Computed values

| compound | symmetry | functional | remark | result |
|---|---|---|---|---|
| La2Rh4FeBi3 | P-4m2 | PBEsol | not the ground state | elastic stiffness constant C$_{13}$ 109.5 GPa; elastic stiffness constant C$_{33}$ 166.9 GPa; elastic stiffness constant C$_{44}$ 34.47 GPa; largest on-site spin moment 2.914 Bohr magnetons; polycrystalline Poisson's ratio ν (Hill average) 0.378; isotropic aggregate V$_P$ 3.886 km/s |
| PtIrCu$_2$Al$_6$ | P3m1 | GAM | - | formation energy per atom -0.19 eV atom⁻¹ |